monoclinic AgAlSSe [Cc, monoclinic], biaxially strained by +0.75% in the (010) plane / HSE06@PBE / calculated band gap E$_{g}$ 2.49 eV
monoclinic HfO$_{4}$V [P2$_{1}$/c, monoclinic] / PBE / highest spin moment of any atom 0.981 μ_B
rhombohedral B$_{2}$Ga$_{3}$P$_{3}$Sb$_{2}$ [R3m, rhombohedral], under 4 GPa pressure / PET-OMAD-S (machine-learned potential) / volume 18.3 A^3/atom
Pb6S5Se [P-3m1] / r²SCAN / compression modulus 57 GPa
monoclinic HfP$_{6}$Sr [Cm, monoclinic] / PBE / mean distance between the P site and its first-shell neighbors 2.639 Å
monoclinic GeNi$_{3}$PtSi$_{3}$ [Pm, monoclinic] / SevenNet-0 (machine-learned potential) / Hill shear modulus 36.16 GPa / VRH Young's modulus 100.6 GPa
trigonal AlGa$_{2}$P$_{3}$ [P3m1, trigonal], biaxially strained by -0.5% in the (11$\bar{2}$0) plane / PBE / perpendicular strain ε$_{⊥}$ along the (11$\bar{2}$0) normal 0.273 %
tetragonal C$_{2}$GaInMn$_{6}$ [P4/mmm, tetragonal], biaxially strained by -1.5% in the (001) plane / PBE / magnetization M 0.95 μ_B/atom